DFT results

At the transition-state theory on r2SCAN+rVV10 level, tricarbonyl(1,3-cyclohexadiene)ruthenium adsorbed on a full inhibitor layer of acetylacetone (enol) (bound by Hacac → C5H7O2* + ½ H2; 2.5 per nm²), less one molecule per cell, on bare Ru(0001) surface (simulation cell cross-section 1.57 nm²) (remark: not checked against measurements; with estimated vibrations) shows an Arrhenius activation energy for molecular desorption (250 °C) of 3.23 eV, a log10 of the pre-exponential factor for molecular desorption in s⁻¹ at 250 °C of 20.9, a log10 of the rate coefficient for molecular desorption in s⁻¹ at 150 °C of -17.6, a log10 of the rate coefficient for molecular desorption in s⁻¹ at 250 °C of -10.2 and a log10 of the rate coefficient for molecular desorption in s⁻¹ at 350 °C of -5.2.
According to transition-state theory on optB88-vdW//r2SCAN+rVV10, bis(cyclopentadienyl)dimethylhafnium adsorbed on a full inhibitor layer of bis(dimethylamino)dimethylsilane (bound by SiMe2(NMe2)2 → SiC4H12N* + C2H6N*; 1.3 per nm²) on bare W(110) (1.48 nm² cell) (remark: not checked against measurements; with estimated vibrations) has an Arrhenius activation energy for molecular desorption (250 °C) of 0.77 eV, a log10 of the rate coefficient for molecular desorption in s⁻¹ at 150 °C of 8.6, a log10 of the rate coefficient for molecular desorption in s⁻¹ at 250 °C of 10.3 and a log10 of the rate coefficient for molecular desorption in s⁻¹ at 350 °C of 11.5.
According to transition-state theory on HSE06-D3(BJ)//r2SCAN+rVV10, MoO2Cl2 adsorbed on a full inhibitor layer of pinacolborane (bound by HBpin + H* → BC6H12O2* + H2; 1.7 per nm²) on amorphous Si3N4 film surface with NH2 and NH site densities of 4.3 and 4.3 nm⁻², respectively (simulation cell cross-section 1.16 nm²) (remark: not checked against measurements; one patch of a glass that a learned potential made; the slab has a lower form; with estimated vibrations) has an Arrhenius activation energy for molecular desorption (400 °C) of 1.06 eV, a log10 of the rate coefficient for molecular desorption in s⁻¹ at 250 °C of 8.1, a log10 of the rate coefficient for molecular desorption in s⁻¹ at 400 °C of 10.4 and a log10 of the rate coefficient for molecular desorption in s⁻¹ at 550 °C of 11.8.
According to transition-state theory on ωB97M-V//r2SCAN+rVV10, HfCl4 adsorbed on a full inhibitor layer of methanesulfonic acid (bound by MeSO3H + OH* → CH3SO3* + H2O; 3.4 per nm²) on a-SiO2 slab with 4.1 surface OH per nm² (simulation cell cross-section 1.45 nm²) (remark: not checked against measurements; one patch of a glass that a learned potential made; the slab has a lower form; with estimated vibrations) has an Arrhenius activation energy for molecular desorption (250 °C) of 1.47 eV, a log10 of the rate coefficient for molecular desorption in s⁻¹ at 150 °C of 1.2, a log10 of the rate coefficient for molecular desorption in s⁻¹ at 250 °C of 4.6 and a log10 of the rate coefficient for molecular desorption in s⁻¹ at 350 °C of 6.8.